First-principles data

Within r²SCAN, PtSe in R3m (+3% (0001) biaxial strain, out-of-plane dimension fixed) is found to have a mean nearest-neighbour distance of 2.565 angstrom, a shortest center-to-vertex distance in the Se coordination polyhedron of 2.565 angstrom and a longest Se–X distance (X = first-shell neighbor) of 2.703 angstrom.

CaLa<sub>2</sub>Se<sub>3</sub> in P-3m1 was studied in r²SCAN, where its basal-plane resistivity due to electron-phonon scattering at 300 K equals 35.28 μΩ cm, its ρ<sub>c</sub> (phonon-limited, 300 K) equals 173.0 μΩ cm, its λ<sub>ep</sub> equals 0.342 and its electron mean free path λ (300 K) equals 5.771 nm.

Within LDA, AlBN<sub>2</sub> in P-4m2 is found to have a formation energy of -1.38 eV atom⁻¹.

Within LDA, WSiC<sub>2</sub> in Pmc2<sub>1</sub> (remark: doubtful: it includes the strain energy of another functional's geometry) is found to have a formation energy of 0.33 eV atom⁻¹.

Fe<sub>3</sub>Ge in Pm-3m (-3% strain applied along the [111] axis) was studied in r²SCAN (remark: without LO-TO splitting), where its highest optical phonon frequency at Γ equals 311 cm^-1.

Within LDA, ScHf<sub>2</sub>Pt<sub>3</sub> in P4/mmm is found to have a DOS within ~0.2 eV of E<sub>F</sub> of 0.812 states/eV per atom.

SrVO<sub>2</sub> in C2/m was studied in r²SCAN, where its largest local spin magnetic moment μ<sub>spin</sub> equals 2.482 μB.

Within r²SCAN, TaAgNiCu in I-4m2 (lattice fixed to that of TaRhNiCu) is found to have a DOS within ~0.2 eV of E<sub>F</sub> of 0.676 states/eV per atom, an average Fermi velocity of 2.518 10⁵ m/s, a spin polarisation in the vicinity of the Fermi level of -17.46 %, a largest local spin magnetic moment μ<sub>spin</sub> of 0.277 μB, a direction-averaged Drude plasma frequency of 3.399 eV and a ħω_p,ab of 3.723 eV.

Within PBEsol, Ga3AlN3Sb in R3m is found to have a DOS within ~0.2 eV of E<sub>F</sub> of 0.337 states/eV per atom, a Hill shear modulus of 40.35 GPa, a polycrystalline Young's modulus (Hill) of 108.9 GPa, a C11 of 175.4 GPa, a C12 of 104.0 GPa and a C13 of 82.73 GPa.

Within HSE06, ordered W<sub>0.5</sub>Mo<sub>0.5</sub>Pd<sub>2</sub> in P4/mmm is found to have a computed band gap E<sub>g</sub> of 0.00 eV.

CaN2Cl2 in C2/m (+2.4% biaxial strain in the (001) plane) was studied in rVV10, where its atomic volume equals 25.9 A^3/atom.

SrBiS<sub>2</sub>Cl in C2/m (lattice fixed to that of CaBiS<sub>2</sub>Cl) was studied in r²SCAN, where its mean nearest-neighbour distance equals 2.726 angstrom and its average distance from the Sr site to its 6 nearest neighbors equals 2.871 angstrom.

ZrAuGa in F-43m (-0.75% uniaxial strain along [001]) was studied in DD-PBE0, where its computed band gap E<sub>g</sub> equals 0.75 eV.

TaSnPtS<sub>6</sub> in Cm was studied in LDA, where its DOS within ~0.2 eV of E<sub>F</sub> equals 0.414 states/eV per atom.

TiNi<sub>2</sub>Si<sub>2</sub> in I4/mmm was studied in PBEsol, where its C33 equals 310.9 GPa, its C44 equals 76.82 GPa, its isotropic Poisson ratio (VRH) equals 0.333, its speed of sound (longitudinal, polycrystalline) equals 6.826 km s⁻¹, its transverse acoustic velocity v<sub>T</sub> in polycrystalline form equals 3.416 km s⁻¹ and its Debye temperature Θ<sub>D</sub> from the average sound velocity equals 490.1 K.

ordered Mg<sub>0.75</sub>Zn<sub>0.25</sub>O in P-43m was studied in r²SCAN, where its formation energy equals -2.59 eV atom⁻¹.